Simulation summary

Within r2SCAN, Ba₂YPtO₆ [Fm3̄m] is found to have a magnetic Curie temperature of 162 K, a spin wave stiffness D of 463 meV Å² and an exchange constant A of 1.3 pJ/m.